trigonal MoReS2Se2 [P3m1] by rev-vdW-DF2 => volume 18.8 Å³ per atom
Sr3CuFe2O6 [P4/mmm], +0.8% biaxial strain in the (001) plane by GGA-PBEsol => volume 12.9 Å³ per atom
trigonal Al3B3N4P2 [P3m1] by rev-vdW-DF2 => density of states within about 0.4 eV of the Fermi level 0.144 states/eV per atom
La2CoHfO6 [P4/mmm] by PET-OMat-S (machine-learned potential) => volume 13.2 Å³ per atom